{"formula": "NiAl", "sg": "P4/mmm, no. 123", "xc": "GGA-PBE", "remark": "doubtful: the cell and its end members may not have kept one structure", "energy of mixing from Ni and Al in the Fm-3m structure [meV/atom]": -661.6}